First-principles data

rhombohedral sodium hexachlorozirconate (space group R-3, No. 148), isolated sheet, 2-layer-thick film; MS-PBEl; electron affinity: 4.06 eV
orthorhombic Y2Co4GaGe3 (space group C222, No. 21); r²SCAN; density of states within about 0.4 eV of the Fermi level: 0.735 states/eV per atom
hexagonal SrRh6GeAs3 (space group P-6m2, No. 187), substitutional Sn on the As site (Sn_As), 1/9 substitution; r2SCAN+SOC; density of states within about 0.4 eV of the Fermi level: 0.444 states/eV per atom
ZnAl4GeN6 (space group Cm); WC; calculated widest gap near the Fermi level: 2.978 eV; calculated gap between filled and empty levels: 2.978 eV
rhombohedral V2Ru3Ge2(11-20) (space group R3m, No. 160), d_slab = 10.4 Å; HISS; ionization potential: 4.69 eV
cubic Ag7Sn (space group Fm-3m, No. 225), neutral vacancy on the Ag sublattice (V_Ag) (next to 10 Ag and 2 Sn), 32-atom supercell, Ag-rich conditions; PBEsol; defect formation energy: 0.82 eV
SrCoO6At (space group P312); PBEsol; bulk modulus: 99 GPa
LiNbO3-type zinc metagermanate (space group R3c, No. 161), substitutional Fe on the Ge site (Fe_Ge), 1/8 substitution; optPBE-vdW (remark: doubtful); calculated widest gap near the Fermi level: 0.712 eV
monoclinic magnesium metasilicate (space group Cm, No. 8); PBEsol; mean electron mass: 0.39 electron masses
HfNb2TiO8 (space group Imm2), (100) surface, 10.1 Å film; HSE06; density of states within about 0.2 eV of the Fermi level: 0.263 states/eV per atom
tetragonal NbV2Mo(110) (space group P4/mmm, No. 123), d_slab = 6.5 Å; HSE06; work function: 4.77 eV
rhombohedral ordered In0.25Ga0.75As0.25Sb0.75(11-20) (space group R3m, No. 160), d_slab = 10.8 Å; SOGGA; electron affinity: 4.10 eV
orthorhombic BaHgSnS4 (space group Ama2, No. 40), neutral vacancy on the Hg sublattice (V_Hg), 28-site supercell; WC (remark: doubtful: the moment doesn't fit the electron count, so bands are partly filled on this k-mesh); net spin moment of the cell: 1.745 μB; largest spin moment on one atom: 0.472 μB
monoclinic ordered WSe0.5Te1.5 (space group Cm, No. 8); MVS; hole mass (harmonic mean over directions): 1.034 m_e
cubic Pt7Ag (space group Fm-3m, No. 225); PBEsol; density of states within about 0.4 eV of the Fermi level: 1.167 states/eV per atom
tetragonal La8Sb5Te (space group I-4, No. 82), neutral vacancy on the La sublattice (V_La) (site 1 of 2), 28-atom supercell, referenced to the pure elements; HSE06 (remark: doubtful: it includes the strain energy of another functional's geometry); defect formation energy: 1.65 eV